orthorhombic LaFeSe$_{3}$ (space group #62) by r2SCAN → density of electronic states g(E) within roughly 0.4 eV on either side of the Fermi level 0.468 states/eV per atom, spin polarization around the Fermi energy -13.15 %, maximum spin magnetic moment on a single atom 2.996 μ_B
monoclinic Ti$_{2}$AsPSe$_{8}$ (space group #12), ε$_{biax}$ = -3.6% in the (001) plane, all other strains zero by LDA → density of electronic states g(E) within roughly 0.4 eV on either side of the Fermi level 0.367 states/eV per atom
trigonal Mo$_{2}$Re$_{2}$S$_{7}$Se (space group #156), 0.5 GPa by HSE06+D3(BJ) → density of electronic states g(E) within roughly 0.4 eV on either side of the Fermi level 0.370 states/eV per atom
tetragonal Pd$_{12}$AuSn$_{3}$ (space group #123), +2% uniaxial deformation along [001], cell otherwise fixed by r2SCAN → density of electronic states g(E) within roughly 0.4 eV on either side of the Fermi level 0.711 states/eV per atom, elastic strain energy 3.937 meV/atom, tension-positive uniaxial stress 3.882 GPa
rhombohedral WCo$_{3}$ (space group #166), lattice parameters set to NbCo$_{3}$ values by PBEsol → density of electronic states g(E) within roughly 0.4 eV on either side of the Fermi level 0.872 states/eV per atom, spin polarization around the Fermi energy -6.99 %, maximum spin magnetic moment on a single atom 0.357 μ_B
CuInSbO4 (space group Imma) by PBEsol+D3(BJ) → density of electronic states g(E) within roughly 0.4 eV on either side of the Fermi level 0.260 states/eV per atom
triclinic NbMoWPt$_{2}$Si$_{6}$ (space group #1), ordered, space group P1, 0% unlike pairs by optB88-vdW (remark: doubtful: the average over energy may be far from the value at the Fermi level itself, and can even change the other way) → density of electronic states g(E) within roughly 0.4 eV on either side of the Fermi level 0.474 states/eV per atom
tetragonal Co$_{2}$Pt$_{2}$Ni$_{3}$Al$_{7}$ (space group #123) by LDA → density of electronic states g(E) within roughly 0.4 eV on either side of the Fermi level 0.454 states/eV per atom
cubic TeSe$_{2}$ (space group #205) by HSE06+D3(BJ) → density of electronic states g(E) within roughly 0.4 eV on either side of the Fermi level 0.138 states/eV per atom, energy difference ΔE with respect to the P41212 phase 61.07 meV/atom
V4MoSi3C8 (space group P3m1) by r2SCAN → density of electronic states g(E) within roughly 0.4 eV on either side of the Fermi level 0.496 states/eV per atom
Ni6Al5Pb (space group Cmmm) by r2SCAN → density of electronic states g(E) within roughly 0.4 eV on either side of the Fermi level 0.399 states/eV per atom
orthorhombic Sr$_{2}$Cu$_{2}$O$_{5}$ (space group #55), -3% uniaxial deformation along [001], cell otherwise fixed by r2SCAN+D3(BJ) → density of electronic states g(E) within roughly 0.4 eV on either side of the Fermi level 0.307 states/eV per atom, elastic strain energy 8.850 meV/atom, tension-positive uniaxial stress -8.365 GPa